Computed values

## Pt3Sn(111) on O-ended PtCoO2(0001) (delafossite structure)
r²SCAN+rVV10 results
reversible work per unit area to separate the interface into two free surfaces: 2.68 J/m2
W$_{adh}$ (upper limit 2 × metal surface energy): 2.68 J/m2
metal–substrate distance: 2.11 Å

## YMg(110)/LiNbO$_3$(11$\bar{2}$0)
r²SCAN+rVV10 results
shortest interatomic distance across the interface: 2.02 Å
interface dipole barrier: -0.77 eV

## Co$_3$Mo–a-SiO$_2$ interface
r²SCAN with HSE06 band edges results
remark: a learned potential made the glass; doubtful
hole injection barrier: 5.082 eV

## La$_2$SiO$_5$($\bar{1}$01) covered by CuZn(110)
r²SCAN+rVV10 with HSE06 band edges results
electron injection barrier: 2.66 eV

## O in place of As at the interface of Pt(001) on GaAs(001), 1.56×10¹⁴ per cm²
r2SCAN results
remark: a lone dopant may differ; an idealized interface; this method failed its lab check on Si and Ge
site energy when replacing arsenic in the interior of GaAs, with the main interface site taken as zero: 1.55 eV
ΔE vs. main interface site (As site, GaAs atomic layer 8): 1.42 eV
total energy with the impurity replacing As in the fourth atomic layer of GaAs minus that with it at the main interface site: 0.84 eV
relative energy (As site in the 2nd atomic layer of GaAs vs. main interface site): 0.00 eV

## GdSi on Si(001), with segregated W
r2SCAN results
interfacial energy γ: 0.94 J/m2

## titanium dioxide (space group #141)
HSE06 results
computed band gap E$_g$: 3.59 eV
measured: TiO2 (phase not stated): band gap = 3.2 eV (pure)

## TaC/SiGe(110) interface
r²SCAN with HSE06 band edges results
remark: this method failed its lab check
electron injection barrier: 0.62 eV
hole injection barrier: 0.42 eV

## GaSb(100) with a CdSnAs$_2$(100) overlayer, lattice match 2
HSE06 results
remark: not checked against measurements
valence band step from the substrate to the film: -0.47 eV
conduction band step from the substrate to the film: -0.93 eV

## BaSrTi$_2$O$_6$(100) [perovskite (110)] with an InGaSb$_2$(100) [zincblende (110)] overlayer
r²SCAN+rVV10 with HSE06 band edges results
valence band step from the substrate to the film: 3.27 eV
conduction band step from the substrate to the film: 0.08 eV

## P in place of Ge at the interface of Y3Ge5(0001) on Ge(111), 1.2×10¹⁴ per cm²
HSE06 results
remark: the Fermi level reaches a band edge; an idealized interface; the same calculation in r2SCAN failed its lab check
electron Schottky barrier height: 0.04 eV
p-type Schottky barrier height: 0.71 eV

## YAlO$_3$(001)/NiSi$_2$(110)
r²SCAN+rVV10 results
remark: an idealized interface; this method failed its lab check
relaxed-ion inverse interface capacitance: -0.3 m²/F
ΔEOT (relaxed ions): -0.1 Å